Computed values

Ag3CuIr4S8O32 [C2/m, No. 12], gap: HSE06, wavelength: 589, thickness: 500 by HSE06 (with r²SCAN's spin-orbit coupling added) -> calculated energy gap including spin-orbit interaction 2.68 eV, calculated lowest direct gap minus fundamental gap (SOC included) 0.04 eV
(210) schafarzikite-type NiSb2O4 surface by r²SCAN+U -> surface energy σ 0.5 J/m^2